Simulation summary

Crystal, System, Theory, Remark, Projection of the CBM state onto Nb [%], Difference in conduction band edge energy between spin channels (minority minus majority) [eV]
"Nb-doped MgZnO2 (Pmc2₁), 6.25% Nb_Zn, 1.3×10²¹ cm⁻³", "ordered alloy, periodic array of neutral dopants, at the undoped r2SCAN lattice, no spin-orbit coupling", LAK on r²SCAN geometries, not checked against measurements, 1.9, 0.046